- orthorhombic NaBaGe [No. 63]: DFT (LDA) net magnetization 0.00 μB/atom
- Dy2O3 [Ia-3]: DFT-r2SCAN (remark: 4f moments left out) net magnetization 0.00 μB/atom
- cubic Fe64NiSi63 [No. 221]: DFT-PBEsol net magnetization 0.00 μB/atom
- orthorhombic Cu2ZnIn2S5 [No. 20]: DFT-r2SCAN net magnetization 0.00 μB/atom
- TiTc2 [I4/mmm]: DFT-r2SCAN net magnetization 0.00 μB/atom
- AlB2-type VB2 [No. 191]: DFT-r2SCAN net magnetization 0.00 μB/atom
- orthorhombic Mn5Fe5Si6 [No. 38]: DFT-r2SCAN net magnetization 1.52 μB/atom
- ScZrN2 [P63/mmc]: DFT-r2SCAN net magnetization 0.00 μB/atom
- tetragonal Sr2BeSi2O7 [No. 113]: DFT-r2SCAN net magnetization 0.00 μB/atom
- orthorhombic Sc2ZrCo [No. 63]: DFT-r2SCAN net magnetization 0.00 μB/atom
- cubic Ca6ZrSe8 [No. 225]: r²SCAN+rVV10 net magnetization 0.00 μB/atom
- KPt2Se3 [R-3m]: r²SCAN+rVV10 net magnetization 0.00 μB/atom
- orthorhombic HAsO2 [No. 33]: DFT-HSE06 net magnetization 0.00 μB/atom
- Sr7Cu8CoO16 [Cm]: r²SCAN+U (remark: the magnetic order is undecided) net magnetization 0.09 μB/atom
- hexagonal CaTe [No. 194]: r²SCAN+rVV10 net magnetization 0.00 μB/atom
- cubic ScOs2 [No. 227]: r²SCAN+rVV10 net magnetization 0.00 μB/atom
- orthorhombic CsVOF4 [No. 62]: DFT-r2SCAN net magnetization 0.00 μB/atom
- rhombohedral Li4Fe3GaO8 [No. 166]: r²SCAN+U+rVV10 net magnetization 0.00 μB/atom
- hexagonal Ge3Sb2O9 [No. 176]: r²SCAN+rVV10 net magnetization 0.00 μB/atom
- orthorhombic Mg2Pb [No. 62]: DFT-r2SCAN net magnetization 0.00 μB/atom
- monoclinic Cd2Si2Sb3P [No. 5]: DFT-r2SCAN net magnetization 0.00 μB/atom
- orthorhombic Tm4AsS3 [No. 65]: r²SCAN+rVV10 (remark: 4f moments left out) net magnetization 0.00 μB/atom
- rhombohedral Sb2TeSe2 [No. 160]: HSE06+D3 net magnetization 0.00 μB/atom
- rhombohedral Eu5Al9 [No. 166]: DFT-r2SCAN (remark: the magnetic order is undecided) net magnetization 0.00 μB/atom